Computed values

## SrSiN2 (P21/c), S on N's site, site 4e at 0.29 0.09 0.92
r²SCAN with HSE06 band edges results
remark: further charges may be stable
transition level above valence band (+1/0): 3.12 eV
transition level below conduction band (+1/0): 0.95 eV
transition level above valence band (0/-3): 3.95 eV
transition level below conduction band (0/-3): 0.12 eV

## n = 2 Ruddlesden–Popper Sr3Ti2O7, titanium interstitial
HSE06 hybrid DFT results
remark: further charges may be stable
transition level above valence band (+4/+3): 3.44 eV
transition level below conduction band (+4/+3): 0.02 eV
transition level above valence band (+3/+2): 3.46 eV
transition level below conduction band (+3/+2): 0.00 eV
transition level above valence band (+2/+1): 3.46 eV
transition level below conduction band (+2/+1): 0.00 eV

## ordered InAs0.75P0.25 (#25), vacancy on the indium sublattice, 1a (0, 0, 0)
r²SCAN+rVV10 with HSE06 band edges results
remark: further charges may be stable
transition level above valence band (+1/-3): 0.56 eV
transition level below conduction band (+1/-3): 0.08 eV

## monoclinic Cu2SiS3 (Cc), interstitial H
HSE06 hybrid DFT results
transition level above valence band (+1/-1): 0.89 eV
transition level below conduction band (+1/-1): 1.56 eV

## α-GeTe (R3m), Cl on Te's site
r²SCAN+rVV10 with HSE06 band edges results
remark: further charges may be stable
transition level above valence band (+1/0): 0.72 eV
transition level below conduction band (+1/0): 0.00 eV

## diamond cubic silicon (#227), substitutional germanium atom adjacent to a silicon interstitial
HSE06 hybrid DFT results
transition level above valence band (+2/0): 0.62 eV
transition level below conduction band (+2/0): 0.52 eV
transition level above valence band (0/-1): 1.13 eV
transition level below conduction band (0/-1): 0.01 eV

## SrSnO3 (Cmcm), interstitial Sr
HSE06 hybrid DFT results
remark: further charges may be stable
transition level above valence band (+2/0): 3.47 eV
transition level below conduction band (+2/0): 0.66 eV

## BaZrN2 (#129), oxygen incorporated on the nitrogen sublattice, multiplicity 2, Wyckoff letter c, fractional position 0.25, 0.25, 0.68
HSE06 hybrid DFT results
transition level above valence band (+1/0): 2.07 eV
transition level below conduction band (+1/0): 0.00 eV

## Rb2(OH)Br (#11), vacancy on the oxygen sublattice
DD-RSH-CAM results
remark: further charges may be stable
transition level above valence band (+2/0): 3.54 eV
transition level below conduction band (+2/0): 4.10 eV

## ordered Hf0.5Zr0.5O2 (#7), fluorine incorporated on the oxygen sublattice adjacent to an oxygen interstitial, ordered alloy structure
PBE0 results
remark: F_O–O_i(-1) has rearranged away from the named sites; the host may rearrange around F_O–O_i(-3)
transition level above valence band (-1/-3): 5.64 eV

## BiCuW2O8 (#2), magnesium incorporated on the copper sublattice
HSE06 hybrid DFT results
remark: further charges may be stable
transition level above valence band (+1/0): 1.75 eV
transition level below conduction band (+1/0): 0.60 eV

## CdSiP2 (cadmium silicon phosphide) (#122), vacancy on the silicon sublattice
HSE06 hybrid DFT results
transition level above valence band (+2/0): 0.67 eV
transition level below conduction band (+2/0): 1.34 eV